Simulation summary

## trigonal Ta₂Sn₂S₆TeSe (P3m1)
DFT-LDA results
mean density of states in a window of roughly ±0.4 eV centred on EF: 0.368 states/eV per atom